Calculated properties

Compound	Case	Theory	Remark	log10 θeq of the intact molecule at 250 °C, neglecting reactions
amorphous SiO₂ surface with an OH density of 4.1 nm⁻²	bis(ethylcyclopentadienyl)ruthenium adsorbed on a full inhibitor layer of hexamethyldisilazane (bound by SiMe3(NHSiMe3) + H* → SiC3H9* + SiC3H11N; 2.8 per nm²), less one molecule per cell,, 1.45 nm² slab cell, gas phase at 10 Pa	transition-state theory on HSE06-D3(BJ)//r2SCAN+rVV10	not checked against measurements; one patch of a glass that a learned potential made; the slab has a lower form; with estimated vibrations	-7.3